DFT results

r2SCAN meta-GGA predicts that Al on Zr's site next to Ta on Zr's site in monoclinic ZrO2 (P21/c) (in its lowest form at each charge) (remark: the supercell may bias an open shell's anisotropy; not checked against measurements) has a lowest principal value of the elastic dipole (positive if it expands the crystal) (charge -1, Fermi level at the valence band top) of -23.0 eV, a middle principal value of the elastic dipole (positive if it expands the crystal) (charge -1, Fermi level at the valence band top) of -5.2 eV and a highest principal value of the elastic dipole (positive if it expands the crystal) (charge -1, Fermi level at the valence band top) of -4.1 eV.
DFT (PBEsol) gives a Pt_i center in α-aluminum(III) oxide (R-3c) (in the lowest-energy configuration along its migration path) (remark: a rival form or path lies close; the supercell may bias an open shell's anisotropy; not checked against measurements) a lowest principal value of the elastic dipole (positive if it expands the crystal) (charge +2, Fermi level at the valence band top) of 20.5 eV, a middle principal value of the elastic dipole (positive if it expands the crystal) (charge +2, Fermi level at the valence band top) of 24.6 eV and a highest principal value of the elastic dipole (positive if it expands the crystal) (charge +2, Fermi level at the valence band top) of 53.9 eV.